| Crystal | Functional | Remark | Result |
|---|---|---|---|
| Hg0.3125Mg0.6875Te/Hg0.625Cd0.375Se0.25Te0.75 on MgTe(001) | HSE06 + SOC | - | conduction band lineup (Hg0.625Cd0.375Se0.25Te0.75 measured from Hg0.3125Mg0.6875Te) -1.017 eV; valence band lineup (Hg0.3125Mg0.6875Te measured from Hg0.625Cd0.375Se0.25Te0.75) -0.460 eV; theoretical band gap Eg of Hg0.3125Mg0.6875Te 1.613 eV; theoretical band gap Eg of Hg0.625Cd0.375Se0.25Te0.75 0.135 eV |
| film of ZnSe2 (100) on Mg3Nb6O11 (01-12) | r2SCAN+rVV10 with HSE06 band edges | - | valence band lineup (ZnSe2 measured from Mg3Nb6O11) -0.17 eV; conduction band lineup (ZnSe2 measured from Mg3Nb6O11) 0.30 eV |
| Hf2Ga3 on GaAs(001) | DFT-r2SCAN | - | interface energy 0.80 J/m^2 |
| P63mc Ru7B3(10-10) on P2/c InTaO4(010) | r2SCAN+rVV10 | this method failed a lab check: work of separation | work of separation 1.77 J/m^2 |